Computed values

MgGeIn₂Sb₂O₈ [Cm, #8], fixed MgGeAl₂In₂O₈ cell; BLYP; computed min. direct gap: 1.692 eV
cobalt nickel germanide (Co₂NiGe) [P4/mmm, #123]; PBEsol (remark: doubtful: it relaxed to a cell whose proportions differ from the given one's by over 8%); frequency of the lowest Γ-point optical mode (negative values denote imaginary frequencies): 157.0 cm^-1
hexagonal WN [P6̄m2, #187], [0001]–[11̄00] shear strain: +2.25%; HSE03; mean density of states in a window of roughly ±0.2 eV centred on E_F: 0.452 states/eV per atom; average electron speed at the Fermi level: 7.870 10⁵ m/s; total energy per atom referenced to zero strain: 2.121 meV atom⁻¹; shearing stress: 3.119 GPa
Ta2Pt [I4/mmm]; PBEsol (remark: without LO-TO splitting); highest phonon wavenumber at q = 0 (without LO–TO splitting): 179 cm^-1